First-principles data

## 3R-gallium monoselenide, 2D sheet, 3 layers
HSE06@PBE results
ionization energy: 5.71 eV
measured: GaSe (phase not stated): ionisation energy = 5.4 eV

## YScInN$_3$, (010)-oriented film, about 7 Å thick (on the ordered crystal's own axes), with Ga for the outermost Y
WC results
ionization energy: 4.61 eV

## rutile tin(IV) oxide (P4$_2$/mnm), (100) face, 11.9 Å film
RPBE results
ionization energy: 7.67 eV
measured: SnO2 (P42/mnm): ionisation energy = 7.9 eV

## rhombohedral Sb$_2$Se$_2$Te (R-3m), 2D sheet, 3 layers
PBE0@PBE results
ionization energy: 5.39 eV

## tetragonal BeZnO$_2$ (I-42d), (110) face, 9.1 Å film
PBEsol results
ionization energy: 6.40 eV

## Sr4As2O (I4/mmm), (100) surface, 9.7 Å film
r2SCAN results
ionization energy: 2.64 eV

## tetragonal Cd$_3$STe$_2$ (I-4m2), (100) face, 6.8 Å film
PBE results
ionization energy: 5.29 eV

## orthorhombic ordered Sn$_{0.5}$Ge$_{0.5}$Se (Pmc2$_1$), 2D sheet, 2 layers
LDA results
remark: doubtful
ionization energy: 4.31 eV

## tetragonal lead tungsten oxide, (001) face, 11.9 Å film
LDA results
ionization energy: 7.37 eV

## orthorhombic ordered InTe$_{0.5}$S$_{0.5}$ (Pmn2$_1$), (100) face, 6.4 Å film
PBE results
ionization energy: 5.35 eV

## chalcostibite copper antimony disulphide, (010) face, 9.6 Å film
PBE results
ionization energy: 5.03 eV
measured: CuSbS2 (Pnma): ionisation energy = 4.98 eV (surface cleaned in vacuo, no thermal treatment, Sb- and S-rich surface, XPS)

## monoclinic ordered Si$_{1.5}$Ge$_{0.5}$CO$_2$ (C2), 2D sheet, 1 layer
HSE06@PBE results
remark: doubtful
ionization energy: 7.47 eV